Simulation summary

According to PBE, SnSi5C6 (space group P3m1) (-1.5% biaxial strain in the (0001) plane) has a unit-cell edge length a of 3.130 Å, a c of 15.72 Å, a density of 4.123 g/cm^3, an average nearest-neighbor distance of 1.901 Å, a shortest C–neighbor distance in the first coordination shell of 1.844 Å and a distance from carbon to the furthest atom in its first coordination sphere of 2.048 Å.

According to PBE+D3(BJ), TiPtTe4 (space group P2/m) has a unit-cell edge length a of 5.821 Å, a b-axis lattice constant of 3.918 Å, a c of 6.697 Å, a density of 8.191 g/cm^3, an average nearest-neighbor distance of 2.723 Å and an interaxial angle β in the conventional cell of 90.58 deg.